Computed values

erbium gallium telluride (Er₄GaTe₃) (Cmmm) by r2SCAN, from the optical spectrum → plasma frequency ωp of the free electrons 3.41 eV